{"formula": "BaCaAuSi3", "sg": "Fmmm", "xc": "DFT-r2SCAN", "barium 5p occupation number per atom": 6.0, "occupied Ba 5p band centre relative to EF [eV]": -13.31, "gold 5d occupation number per atom": 9.6, "occupied Au 5d band centre relative to EF [eV]": -5.33, "silicon 3p occupation number per atom": 3.4, "occupied Si 3p band centre relative to EF [eV]": -2.96}
{"formula": "Ni6Al3Si", "sg": "P21/m", "xc": "DFT-r2SCAN", "nickel 3d occupation number per atom": 8.9, "occupied Ni 3d band centre relative to EF [eV]": -2.28, "aluminum 3p occupation number per atom": 2.4, "occupied Al 3p band centre relative to EF [eV]": -4.60, "silicon 3p occupation number per atom": 3.0, "occupied Si 3p band centre relative to EF [eV]": -5.16}
{"formula": "HfZr2Ni3PdAs4", "sg": "Pm", "xc": "DFT-r2SCAN", "palladium 4d occupation number per atom": 9.2, "occupied Pd 4d band centre relative to EF [eV]": -3.91, "arsenic 4s occupation number per atom": 1.5, "occupied As 4s band centre relative to EF [eV]": -12.18, "arsenic 4p occupation number per atom": 3.8, "occupied As 4p band centre relative to EF [eV]": -4.33}
{"formula": "C8H16N4O2", "sg": "P2_1/c", "xc": "r²SCAN+rVV10", "nitrogen 2p occupation number per atom": 3.5, "centroid of the occupied N 2p PDOS (E_VBM = 0) [eV]": -4.58}
{"formula": "Cs2As2Te5", "sg": "P-1", "xc": "r²SCAN+rVV10", "cesium 5p occupation number per atom": 6.0, "centroid of the occupied Cs 5p PDOS (E_VBM = 0) [eV]": -8.78, "arsenic 4s occupation number per atom": 1.9, "centroid of the occupied As 4s PDOS (E_VBM = 0) [eV]": -10.90, "arsenic 4p occupation number per atom": 3.1, "centroid of the occupied As 4p PDOS (E_VBM = 0) [eV]": -3.74}
{"formula": "Pd2BiAs", "sg": "R-3m", "xc": "DFT-r2SCAN", "arsenic 4s occupation number per atom": 1.7, "occupied As 4s band centre relative to EF [eV]": -11.52, "arsenic 4p occupation number per atom": 3.4, "occupied As 4p band centre relative to EF [eV]": -4.34}
{"formula": "TiMn2As4", "sg": "C2/m", "xc": "DFT-r2SCAN", "titanium 3d occupation number per atom": 2.9, "occupied Ti 3d band centre relative to EF [eV]": -2.27, "manganese 3d occupation number per atom": 5.6, "occupied Mn 3d band centre relative to EF [eV]": -3.05, "arsenic 4s occupation number per atom": 1.7, "occupied As 4s band centre relative to EF [eV]": -11.06}
{"formula": "TiRu4Si3", "sg": "Pmmm", "xc": "DFT-r2SCAN", "titanium 3d occupation number per atom": 2.8, "occupied Ti 3d band centre relative to EF [eV]": -3.47, "ruthenium 4d occupation number per atom": 7.5, "occupied Ru 4d band centre relative to EF [eV]": -3.52, "silicon 3p occupation number per atom": 2.6, "occupied Si 3p band centre relative to EF [eV]": -5.33}